Within HSE06-D3(BJ)//r²SCAN+rVV10, the reaction Cl(g) + H* → HCl(g) (abstraction by a radical) at a surface Si atom on H-covered Si(111) (1.15 nm² cell) (remark: not checked against measurements; other bonds change too; the surface has already gained unpaired spins) is found to have a ΔE_ads of the pre-reaction complex (negative when bound) of -1.58 eV.
The band of the bend of OH bonded to Si (mixed with the Si-O stretch of OH bonded to Si; motion of the slab's own bonds; 2 modes per cell) at the reacting site after the step O-Mo(NMe2)3* → O-MoH(NMe2)2* + MeN=CH2 (earlier: Mo(NMe2)4 binds at O-H and loses NMe2 as HNMe2) on OH-terminated α-cristobalite SiO2(101) with 4.9 single Si-OH groups per nm² (cell covering 1.6 square nanometres) was studied in PBEsol (remark: not checked against measurements; the product may have lower forms), where its IR intensity per cell with the field normal to the surface equals 29 km/mol.
Within HSE06, an N atom (bonded to 3 Si at 1.72 to 1.77 Å; 3.3 Å from the defect's centre; 4.0 Å into the amorphous Si4O5N2 from the interface) at an N dangling bond (backed by two Si) with S in place of the N (charge 0; 4.0 Å into the amorphous Si4O5N2 from the interface) in a stack of Si4O5N2/Si(001) interface (remark: one small model of the interface) is found to have a nitrogen partial atomic charge (IAO scheme, ground state) of -1.13 e.
Nb diffusion along the coincidence interface of Ir(111) with Ti-terminated TiN(111) (matched at 16:13 surface cells, rotated by 13.9°, TiN strained by 0.8% and 0.8%) was studied in PBEsol (remark: the same calculation in r2SCAN missed its lab check; an idealized interface; metastable, as the host can rebuild around the defect), where its Q = E_f + E_m along [-101] (E_f = 0 if no defect must form) equals 4.19 eV, its Q = E_f + E_m along [1-21] (E_f = 0 if no defect must form) equals 4.19 eV, its minimum activation energy over directions, referenced to bulk diffusion equals -0.53 eV and its segregation-corrected activation energy difference, Q_gb + E_seg − Q_bulk (easiest direction) equals -0.39 eV.
Within r²SCAN with HSE06 band edges + a polaron self-interaction correction, a B-on-Ge substitution (B_Ge) in quartz-type germanium(IV) oxide (remark: such peaks were too low in GaN; this method missed its lab check on levels) is found to have a peak photon energy emitted if electron capture by the 0 charge state is radiative of 1.04 eV.
Within rev-vdW-DF2, an ordered monolayer of the alkyne C20H38 (R-C≡CH → RCC* + ½ H2, R = octadecyl) on pristine RuAl(110) (remark: this kind of calculation missed its lab check; r2SCAN+rVV10's magnetism here may be an artefact) is found to have a surface coverage that minimizes the energy per molecule (out of 3.19, 3.99 and 5.32) of 3.99 molecules/nm².
Within harmonic transition-state theory on RPBE//rev-vdW-DF2, the reaction CH4* → CH3* + H* on Si-terminated tetragonal MoSi2(112) precovered with 6.5 CH3 per nm² (1.24 nm² of surface per periodic cell) (remark: the surface itself rearranges; the layer rearranges into a higher form than its reference, and a lower one may exist; an adsorbed state may be short-lived; the layer has a lower arrangement that the search missed; may include a further rebuilding of the surface) is found to have a log10 k_b (s⁻¹ per site, unit coverages) at 300 °C of 2.5.
the dissociation of adsorbed Ir(EtCp)(cyclo[CH2CH2CHCHCH2CHCHCH]) into adsorbed Ir(EtCp) and adsorbed cyclo[CH2CH2CHCHCH2CHCHCH] on iridium(100) was studied in harmonic transition-state theory on r²SCAN+rVV10//rev-vdW-DF2 (remark: the same calculation in rev-vdW-DF2 missed its lab check on barriers; DFT didn't follow the whole path), where its log10 k_b (s⁻¹ per site, unit coverages) at 300 °C equals -9.6.
Within r²SCAN on r²SCAN+rVV10 geometries, γ-InSe (R3m) with N on 3.12% of the Se sites (5.3×10²⁰ cm⁻³) (bulk layered crystal, periodic array of neutral dopants, site beside 3 In (in its layer's upper half, along z), at the undoped r2SCAN+rVV10 lattice, site symmetry 3m, no spin-orbit coupling) (remark: not checked against measurements; another form is close in energy, and other methods may prefer it; its carriers are neither clearly free nor bound; the valence band edge is ill-defined) is found to have a computed average minority-spin N p-level energy in the gap above the valence-band edge of 0.12 eV, a computed E − E_V at the bottom of the minority-spin N p gap level of 0.02 eV, a computed upper edge of the minority-spin nitrogen p level in the band gap above the valence-band maximum of 0.24 eV, an occupation of the minority-spin N p level in the band gap of 3.0 % and a share on N of the minority-spin N p level in the gap of 37 %.
Within ωB97M-V/SMD//B3LYP-D4, the aqueous cleavage of the Si-O bond of Si(NH2)3-OSiH3 (a cluster model of silicon oxynitride) by H2F3⁻ (3 further explicit waters, etchant at 1 mol/L, associative path) (remark: this method missed its lab check; probably overstates the barrier, as another protonated group would leave first) is found to have an electronic part (gas phase) of the Gibbs activation barrier at 25 °C of 24.3 kJ/mol, a ΔΔG‡_solv (continuum model, 25 °C) of 74.9 kJ/mol, a ΔZPVE term in ΔG‡ (25 °C) of -13.7 kJ/mol, a thermal enthalpy component of the free energy barrier at 25 °C of 0.6 kJ/mol and an entropy term (-TΔS) of the free energy barrier at 25 °C of -1.6 kJ/mol.
Within ωB97X-D3(BJ), the BBr3 + SiH(CH3)3 → BHBr2 + SiBr(CH3)3 ligand-exchange transition state in the gas phase (via the spin-singlet route) is found to have a forming Si–Br bond length of 2.68 Å and a Mayer bond order of the forming Si-Br bond of 0.42.
a PtSSe (S-Pt-Se from the bottom) on HfS2 bilayer midway between AbC AbC and AbC BcA stacking (stacking listed bottom to top, anions in uppercase, layers strained to a common in-plane lattice constant) was studied in HSE06-D3(BJ) on r²SCAN+rVV10 geometries (remark: not checked against measurements), where its potential step (top vacuum minus bottom vacuum) equals 719.1 mV.
Ru(acac)3(a) + H(a) = Ru(acac)2(a) + Hacac(a) on Ru(10-11) (Hacac: acetylacetone (enol), acac: acetylacetonate) was studied in rev-vdW-DF2 (remark: close to its periodic image, so may depend on the cell's size; the saddle is only one stage's, and another may be higher; the barrier may be far too high, as the path may not begin at the reactant's lowest pose; DFT didn't follow the whole path), where its Ru-O separation at the saddle point for the dissociating bond equals 2.03 Å, its forming O-H bond distance at the TS equals 1.39 Å, its magnitude of the imaginary vibrational wavenumber at the saddle point, slab kept rigid equals 1206 cm-1 and its ZPE difference between transition state and initial state equals 0.01 eV.
Within rev-vdW-DF2, an ordered monolayer of the amine C10H6F17N (R-NH2 → RNH2*, R = 1H,1H,2H,2H-perfluorodecyl) on bare tetragonal SrTiO3(001), TiO2-ended (3.3 × 10¹⁴ molecules/cm², 1 per cell) (remark: this kind of calculation missed its lab check; such tilts were far too large) is found to have a chain tilt θ_t away from the perpendicular to the surface of 40 deg.
Mg on Hf's site next to Ta on Hf's site in HfZrO4 [Pc] (polar orthorhombic phase, Hf and Zr in alternate (001) planes, charge -2, spin 1/2, about C1 symmetry, nucleus: O with 2 Zr at 2.11 to 2.18 Å, 1 Mg at 2.14 Å and 1 Ta at 2.19 Å, 2.19 Å from the atom with the most spin) was studied in PBEsol on HSE06 geometries, where its ¹⁷O isotropic hyperfine coupling constant equals 1.36 MHz, its uniaxial hyperfine constant b of the oxygen-17 nucleus (A∥ = a + 2b) equals -3.57 MHz, its oxygen-17 quadrupole coupling constant (QCC) equals 0.97 MHz and its site spin magnetisation (Voronoi-cell integration) equals 0.038 electrons.
the aqueous cleavage of the Zn-O bond of Zn(OH)(H2O)2-OGa(OH)2(H2O) (a cluster model of an oxide of In, Ga, Zn or Sn, such as IGZO or ITO) by HF with H3O⁺ (3 extra explicit H2O, [preassociated etchant] = 1 M, via initial coordination of the entering group to the metal) was studied in ωB97M-V/SMD//B3LYP-D4 (remark: this method missed its lab check; the change with temperature is unreliable; the metal has fewer neighbors than in many solids, so may react far more easily than its film; the metal may hold too few waters; ωB97M-V's barriers on metals are below measured ones; forms with a further bridge, which can be much lower, were left out), where its largest free energy barrier at 80 °C measured from the reactants or any preceding minimum equals 32.5 kJ/mol and its lg(k/s⁻¹) per bond from Eyring theory at 80 °C and c(preassociated etchant) = 1 mol/L equals 8.1.
Within PBEsol on HSE06 geometries, the Ca–Zr complex (Ca_Hf–Zr_Hf) in monoclinic hafnium(IV) oxide (charge -1, spin 1/2, about C1 symmetry, nucleus: Hf with 7 O at 2.03 to 2.27 Å, 3.99 Å from the atom with the most spin) (remark: this charge is never the stable one; the isotropic part lacks core polarization) is found to have an A_iso(¹⁷⁷Hf) of 3.03 MHz and a ¹⁷⁷Hf anisotropic hyperfine parameter b (A∥ = a + 2b) of 4.17 MHz.
Within ωB97M-V//r²SCAN+rVV10, the etch reaction MnCl2(s) + HI(g) → MnClI(g) + HCl(g) of solid MnCl2 [R-3m] (remark: only r2SCAN+rVV10 has a lab check's verdict) is found to have an overall reaction energy, normalised to the number of atoms removed of 2.33 eV.
Within rev-vdW-DF2, an ordered monolayer of the phosphonic acid C4H11O3P (R-PO(OH)2 → RPO3H* + ½ H2, R = butyl) on bare WC(0001), ending in W (4.55 × 10¹⁴ molecules/cm², 1 per cell) (remark: not checked against measurements) is found to have a per-molecule reaction energy ΔE_r (from the uncoated surface and gaseous reactant, ΔE_r < 0 favorable) of -3.18 eV, a monolayer formation energy per unit area from the uncoated surface and the gas (negative if favourable) of -14.5 eV/nm² and a bare-surface work function Φ_0 of 5.12 eV.
Within rev-vdW-DF2, the reaction Al(Cp)* → Al* + (Cp)* on Al-terminated Ni2Al3(10-11) is found to have an Al-C separation at the saddle point for the dissociating bond of 2.46 Å, a magnitude of the imaginary vibrational wavenumber at the saddle point, slab kept rigid of 60 cm-1, a net charge on the adsorbate at the saddle point (Bader partitioning) of -0.55 e and a ZPE difference between transition state and initial state of -0.06 eV.
The substitutional Mn-Mn pair on Cu sites in copper (Cu) [Fm-3m] (supercell size 108 sites, actual separation 2.58 Å, lattice-site separation 2.53 Å, 4 shared neighboring host atoms, ↑↓ spin configuration) was studied in r2SCAN (remark: this method missed its lab check on indium's pairs in Cu and Ag), where its binding energy (positive for attraction) equals -0.014 eV.
Within rev-vdW-DF2, the band of the Al-O stretch of OH bonded to two Al and Mo (mixed with the Al-O stretch of O bonded to two Al and Mo; one mode per cell) at the reacting site after the step O-H* + O-MoF5* → (O)2MoF4* + HF (earlier: MoF6 binds at O-H and loses F as HF) on hydroxylated α-Al2O3(0001) (15.3 bridging OH/nm²) (cell covering 1.4 square nanometres) (remark: such values missed their lab check in r2SCAN+rVV10; the product may have lower forms; less sure, as it couples to atoms that were held) is found to have a ν̃_harm of 633 cm-1.
Within rev-vdW-DF2, SiHI2/Mo3Si(110) (Si-terminated, Si precoverage 11.8 nm⁻²) (1.35 nm² of surface per periodic cell) (remark: this method missed its lab check on clean surfaces) is found to have an E_f [HI(g)/SiH4(g)/H2(g) reference] of -2.46 eV.
The etch step PF3(g) → F (on 3 Y) + PF2 (on 1 O and 1 Y) (PF3 breaking its P-F bond) on Y2O3(111) (bixbyite, Ia-3, clean surface) (computational cell spanning 1.94 nm² in the surface plane) was studied in r²SCAN+rVV10 (remark: charges from the smooth valence density), where its overall Bader (AIM) charge on the atoms of gas-phase origin with the products adsorbed on the surface equals -0.18 e.
The recoil ejection of Cl from the surface of monoclinic ZrO2(-111), starting from the bare surface, with 2 Cl put in place of O at 0.8 per nm² (one trajectory with 6.208 eV imparted along the outward normal to Cl lying 0.16 Å below the uppermost atom and held to the surface by 2 Cl-Zr bonds, 1.33 nm² surface cell at 0 K) was studied in r²SCAN molecular dynamics, where its ΔPE at 9.18 fs equals 0.61 eV, its ΔPE at 19.38 fs equals 1.64 eV, its ΔPE at 28.8 fs equals 2.41 eV, its ΔPE at 41.38 fs equals 3.14 eV, its ΔPE at 55.44 fs equals 3.67 eV and its ΔPE at 68.3 fs equals 4.02 eV.
Within optB86b-vdW on r²SCAN geometries, vacancy-mediated Ti diffusion in OsAl [Pm-3m] (starting from Ti_Os + V_Os, lowest-energy pair with Ti moved to the Al site) (remark: the same calculation in r2SCAN missed its lab check; an upper bound) is found to have a diffusion activation energy at constant vacancy concentration of 2.59 eV.
An O atom (neighbours Zn at 2.00 Å (which has 4 O), Zn at 2.01 Å (4 O), Zn at 2.06 Å (4 O), In at 2.06 Å (4 O); 2.26 Å from the defect) at an O vacancy (charge +2; the missing O was bonded to 2 In and 2 Zn; nearest metals Zn at 2.2 Å, In at 2.5 Å, In at 2.6 Å, Zn at 2.7 Å and Zn at 3.1 Å) in amorphous indium-zinc oxide (1:2 In:Zn) was studied in r2SCAN (remark: not checked against measurements; a learned potential made the glass; without the cell's charged background, about 0.2 eV higher per unit of positive charge; with the core hole its sign may differ), where its O 1s binding energy shift in the initial-state approximation, relative to the O mean in the pristine film equals 0.58 eV and its O 1s BE shift (initial state only, same atom, defective minus pristine) equals 1.10 eV.
A Na-on-B substitution (Na_B) in cubic boron monoarsenide [F-43m] (q = -2, off-site relaxation to a geometry resembling Na_i + neighboring vacancy, w/o free-carrier scattering) was studied in PBEsol (partly with r²SCAN force constants) + T-matrix and Boltzmann transport (remark: the same calculation in r2SCAN missed its lab check on dopants that give free carriers; from a small supercell, whose images affect the defect strongly; rough, as a distortion around the defect is nearly unstable), where its threshold defect concentration (10% decrease in lattice thermal conductivity κ_lat, 300 K) equals 3.2e+17 cm^-3 and its threshold defect concentration (50% decrease in lattice thermal conductivity κ_lat, 300 K) equals 3.3e+18 cm^-3.
Within DD-RSH-CAM, a Re-on-Al substitution (Re_Al) in In3AlAs4 [P-43m] (chemically ordered alloy) (remark: spin-orbit coupling matters here, and is left out; less sure for a partly filled d or f shell; a charge may not be stable) is found to have a (+2/+1) double donor level above the valence band of 0.26 eV and a (+2/+1) double donor level below the conduction band of 0.89 eV.
Mn on In's site at the P core of the Lomer edge dislocation in InP [F-43m] (Burgers vector 1/2⟨110⟩, line along ⟨110⟩, glide plane (001), core structure: 5/7 ring, one defect per 16.7 Å of line) was studied in r2SCAN (remark: this method missed its lab check in Si; the crystal between the cell's cores is strongly sheared), where its defect–dislocation interaction energy at defect charge q = 0, with attraction counted as positive equals 0.53 eV.
the reaction Cu(cod)* → Cu(cyclo[CH2CH2CHCHCH2CHCHCH])* + H* on Al/Cu-terminated θ-CuAl2(101) (cod: 1,5-cyclooctadiene) was studied in rev-vdW-DF2 (remark: this method missed its lab check), where its activation energy from the adsorbed reactant equals 0.90 eV.
An O atom (bonded to 3 In and 1 Zn; 3.59 Å from the defect) at an O vacancy (charge +2; the missing O was bonded to 1 In, 1 Ga and 2 Zn; nearest metals In at 2.2 Å, Zn at 2.3 Å, Ga at 2.5 Å, Zn at 2.6 Å and In at 3.6 Å) in amorphous In-Ga-Zn oxide (In:Ga:Zn = 3:2:1) was studied in r2SCAN (remark: such values missed their lab check; a learned potential made the glass; includes a lasting rearrangement of the glass), where its C_Q (e²qQ/h) of ¹⁷O equals 2.64 MHz and its asymmetry η_Q of the quadrupole coupling tensor equals 0.57.